Simulation summary

[EAM (force field)] Zr₄Ag₃Au₅ (space group I4mm, No. 107) (remark: doubtful: it relaxed to a cell whose proportions differ from the given one's by over 8%; without LO-TO splitting): highest zone-center phonon = 181 cm⁻¹
[PBEsol+DMFT] Cs₂InCrI₆ (space group Fm-3m, No. 225) (remark: not the ground state): largest lasting moment of a d shell in the paramagnet = 3.613 μB, largest instantaneous moment of a d shell = 3.780 μB
[r²SCAN] Cs₂PdBi₂ (space group Cmcm, No. 63): formation energy = -0.51 eV per atom
[PET-OMat-S (machine-learned potential)] TaPd₆Zn (space group P4/mmm, No. 123): formation energy = -0.49 eV per atom
[LDA+U] neptunium tribromide (space group P6₃/m, No. 176): largest spin moment on one atom = 4.037 μB
[SevenNet-l3i5+D3(BJ) (machine-learned potential)] Br (space group P21/c) (remark: doubtful: it relaxed to a cell whose proportions differ from the given one's by over 8%): bulk modulus = 16 GPa; vs measured: Br (solid, Cmce): bulk modulus = 14.3 GPa
[PET-OMat-S (machine-learned potential)] half-Heusler ZrIrAs: volume = 19.5 Å³ per atom
[mBEEF] Sn2Si4GeC (space group Pm): density of states within about 0.2 eV of the Fermi level = 0.070 states/eV per atom